Calculated properties

With DFT (r2SCAN), we obtain for an In atom (bonded to 5 O at 2.07 to 2.22 Å) in a-InZnO (In:Zn = 1:2) (defect-free, melt-quenched sample 6) (remark: such values missed their lab check, which had only other elements; a learned potential made the glass) a ¹¹⁵In NQCC (C_Q) of 376 MHz and a quadrupole asymmetry parameter η of 0.23. Calculations on the Ru<sub>Ti</sub> defect in titanium (space group P6<sub>3</sub>/mmc, No. 194) with RPBE on r2SCAN geometries (remark: not checked against measurements) yield a solution energy of Ru relative to bulk Ru of -0.39 eV. Calculations on antipolar orthorhombic (Pbca) HfO<sub>2</sub> doped with 6.25 cat.% Sc, charge-compensated by oxygen vacancies on 1.56% of the O sites (ε<sub>xx</sub> = ε<sub>yy</sub> = 0% referred to the polar phase's (111) plane, this phase's own lowest-energy orientation, one SQS realization, Hf<sub>30</sub>Sc<sub>2</sub>O<sub>63</sub>) with HSE06 on r2SCAN+rVV10 geometries (remark: not checked against measurements) yield a total energy difference with respect to the Pca2_1 ferroelectric film of -10.0 meV per formula unit. Calculations on polar orthorhombic (Pca21) HfO2 with Al on 6.25% of the cation sites and Ta on 6.25% of the cation sites (clamped to the polar phase's (001) plane at +2% biaxial strain, in its own lowest orientation, one quasi-random Hf28Al2Ta2O64 cell) with DFT (LDA) (remark: not checked against measurements) yield a short lattice constant of the pseudocubic cell of 4.885 Å, a pseudocubic lattice parameter b<sub>pc</sub>, with a<sub>pc</sub> ≤ b<sub>pc</sub> ≤ c<sub>pc</sub> of 5.040 Å and a max(a<sub>pc</sub>, b<sub>pc</sub>, c<sub>pc</sub>) of 5.282 Å. With ωB97X-D3(BJ), we obtain for the gas-phase ligand exchange Ga(CH3)3 + Si(CH3)3(N(CH3)2) → Ga(N(CH3)2)(CH3)2 + Si(CH3)4 a Δ<sub>r</sub>S(298 K, 1 bar) of -28.6 J/(mol K) and a vibrational zero-point term in Δ<sub>r</sub>H of 3.2 kJ/mol. With PBEsol on r2SCAN geometries, we obtain for one impact of a neutral 25 eV Kr atom on amorphous SiO<sub>2</sub> with fluorine, reconstructed (θ = 0°, impact point 0.1 Å from the uppermost Si atom, impact parameter 0.89 Å to an F at +0.8 Å and 0.10 Å to an Si at −0.4 Å relative to the top, T<sub>s</sub> = 0 K, at the instant of maximum projectile force) (remark: not checked against measurements; one trajectory, not a mean; a learned potential made the glass) an E<sub>pot</sub> relative to the resting slab plus the isolated projectile of 10.51 eV. Calculations on an O atom (bonded to 1 In, 1 Ga and 1 Zn; 2.87 Å from the defect) at interstitial H (charge -1; as H on metal; nearest metals Ga at 1.7 Å, Ga at 1.8 Å, Ga at 2.7 Å, Ga at 2.9 Å and Zn at 3.2 Å) in amorphous In-Ga-Zn-O (In:Ga:Zn = 1:4:1) with DFT (r2SCAN) (remark: such values missed their lab check; a learned potential made the glass; usually not the lowest form at this charge) yield a ¹⁷O QCC (C_Q) of 5.08 MHz and a quadrupole asymmetry parameter η of 0.80. With hybrid DFT (HSE06), we obtain for interstitial O near the HfO<sub>2</sub>/Si(001) interface (0.7 Å into the Si from interface 1, the upper (001) face of Si against HfO2, bonded to 2 Si at charge 0, bonded to 1 Hf + 2 Si at charge -2) (remark: one site in one model; this method missed its lab check) an A<sub>iso</sub>(29Si) of the atom with the highest spin population, q = -1 of -278.2 MHz. Calculations on an O atom (bonded to 3 In and 1 Zn; 3.05 Å from the defect) at interstitial H (charge -1; as a hydroxyl; nearest metals In at 2.4 Å, In at 2.5 Å, In at 2.6 Å, Zn at 2.6 Å and In at 2.9 Å) in a-InZnO (In:Zn = 2:1) with DFT (r2SCAN) (remark: not checked against measurements; a learned potential made the glass; the structure isn't a minimum in HSE06; it may ionize in a larger cell; metals trap two of the electrons, and in HSE06 such forms are almost never as stable as charge +1; includes a lasting rearrangement of the glass; without the cell's charged background, about 0.2 eV higher per unit of positive charge; with the core hole its sign may differ) yield an O 1s binding energy shift in the initial-state approximation, relative to the O mean in the pristine film of -0.21 eV and a change in the atom's initial-state O 1s binding energy on introducing the defect of 0.00 eV. Calculations on the etch step (*Ge)(*GeH)2Ge• + FNO(g) → (*Ge)(*GeH)2GeF + NO(g) (the dangling bond taking F from FNO) on Ge(110), with one H on each top Ge atom (1.36 nm² cell) with HSE06-D3(BJ)//r2SCAN+rVV10 (remark: this method missed its lab check on barriers; a lower path may exist; no saddle was found; semilocal DFT tends to lower or remove radicals' barriers) yield an overall barrier height (greatest energy of any state above any preceding one, desorption steps included) of 0.12 eV. With harmonic transition-state theory on r2SCAN+rVV10//rev-vdW-DF2, we obtain for the reaction (Cp)* → cyclo[CCHCHCHCH]* + H* on Si-terminated MnP-type RhSi(011) (axes b < a < c) precovered with 12.6 Si per nm² (in-plane cell area 1.58 nm²) (remark: the same calculation in rev-vdW-DF2 missed its lab check on clean surfaces' barriers; the surface itself rearranges; the barrier may be too high, as the path starts above the reactants' lowest state; the search may have missed a lower arrangement of the layer) a log10 of the forward rate constant in s⁻¹ at 200 °C of 0.6, a log10 of the forward rate constant in s⁻¹ at 300 °C of 2.9, a log10 of the forward rate constant in s⁻¹ at 400 °C of 4.6 and a log10 of the reverse reaction rate per site in s⁻¹ at unit coverages and 300 °C of 0.4. With LAK on r2SCAN geometries, we obtain for a Zn atom (bonded to 5 O; 2.56 Å from the defect) at interstitial H (charge +1; as a hydroxyl; nearest metals Ga at 2.4 Å, Zn at 2.6 Å, Zn at 2.6 Å, Ga at 2.6 Å and Zn at 2.7 Å) in a-GaZnO (Ga:Zn = 1:1) (remark: such values missed their lab check; a learned potential made the glass) a ⁶⁷Zn quadrupolar coupling constant C_Q of -36.9 MHz.